First-principles data

* AlPdCoTi (space group F-43m): r2SCAN log moment slope with log volume 0.78, hydrostatic bulk modulus 168 GPa
* NdOs4B4 (space group P42/n): r2SCAN electrons per atom (filled shells, Nd 5d) 2.1, band centre from the Fermi level (filled shells, Nd 5d) -2.95 eV, electrons per atom (filled shells, Os 5d) 6.8, band centre from the Fermi level (filled shells, Os 5d) -3.52 eV, electrons per atom (filled shells, B 2p) 2.5, band centre from the Fermi level (filled shells, B 2p) -4.76 eV
* Al6Zn2Sr (space group P4/mmm): r2SCAN elastic constant (C11) 130 GPa, elastic constant (C12) 30.3 GPa, elastic constant (C13) 48.2 GPa, elastic constant (C33) 127 GPa, elastic constant (C44) 21.4 GPa, elastic constant (C66) 35.4 GPa
* Ga3NiSr2 (space group Pmm2): r2SCAN colour CIELAB (L*) 82, colour CIELAB (a*) -4, colour CIELAB (b*) 18, colour CIELAB (C*) 18